First-principles data

At the HISS level, an O vacancy near the interface of amorphous HfO2 on amorphous In2O3 (1.3 Å into the amorphous In2O3 from interface 1) (remark: one site in one model; shallow levels aren't counted; a nearby site is lower; a lower state of another sort isn't counted; a lower structure may be missing) shows a lowest-formation-energy charge state across the whole amorphous In2O3 band gap of 2 e.